First-principles data

Task: estimate the DFT-PBEsol result for Hf3NbN4 in Pm-3m (remark: doubtful: the cell and its end members may not have kept one structure).
Answer: energy of mixing from HfN and NbN in the Fm-3m structure 3.511 meV/atom